Computed values

zinc-blende ZnS(110) with mixed molecular and dissociated H$_{2}$S, one per top Zn, one third as SH and H, surface Zn atom (bonded to 3 S, and to O of the adsorbate; 2.2 Å below the adsorbate-free surface's top heavy atom) beside reacted O3 (split into HO2 (with H from the slab, on S) and HOS (with SH from the slab, on Zn)), 0.82 nm⁻² coverage
functional: r2SCAN+rVV10
remark: the surface is metastable, as it has a lower form; other products may be lower
distance from Zn to its nearest bonded S neighbour: 2.26 Å
d$_{max}$(Zn–S): 2.35 Å
d(Zn–O_ads): 2.08 Å